Within r2SCAN+rVV10, a NdB₆ (111) (Pm-3m)/BaZnO₂ (0001) (P3₁21) junction (remark: this method failed a lab check: work of separation) is found to have a W_sep of 1.88 J m⁻².

Within r2SCAN+rVV10 with HSE06 band edges, KH (100) (Fm-3m) with a Co₂MnSi (110) (Fm-3m) overlayer, fit 2 (remark: this method failed a lab check: a barrier's change between two metals on one substrate) is found to have an n-type Schottky barrier of 2.51 eV and a p-type Schottky barrier of 1.99 eV.

Within r2SCAN+rVV10 with HSE06 band edges, MgB₇ (010) (Imma) on top of BaSnO₃ (110) (Pm-3m) is found to have a valence band step from the substrate to the film of 2.50 eV and a conduction band step from the substrate to the film of 2.07 eV.

Within r2SCAN+rVV10, a Sb (0001) (R-3m)/Ca₃SiO (110) (Pnma) junction (remark: this method failed a lab check: work of separation) is found to have a W_sep of 0.919 J m⁻².

Tl(0001) on Si-ended La2SiO5(010) (X1 oxyorthosilicate structure) was studied in r2SCAN+rVV10 (remark: this method failed a lab check: a work of adhesion's change between two substrates), where its W_sep equals 0.470 J m⁻², its adhesion work (no more than twice the surface energy of the metal) equals 0.469 J m⁻² and its Young's contact angle equals 90.0 deg.

P-4m2 Si3Ge(110) [diamond structure (100)] on P63/mmc InGaO3(0001) was studied in r2SCAN+rVV10 with HSE06 band edges, where its valence band step from the substrate to the film equals 3.51 eV and its conduction band step from the substrate to the film equals 1.04 eV.

BaWO₄ (101) (I4₁/a) on top of MoSe₂ (0001) (P6₃/mmc), fit 2 was studied in r2SCAN+rVV10 with HSE06 band edges, where its valence band step from the substrate to the film equals -1.50 eV and its conduction band step from the substrate to the film equals 3.32 eV.

Within r2SCAN+rVV10, a TaSe₃ (10-1) (P2₁/m)/MgGeAs₂ (100) (I-42d) junction (remark: this method failed a lab check: work of separation) is found to have a W_sep of 0.330 J m⁻².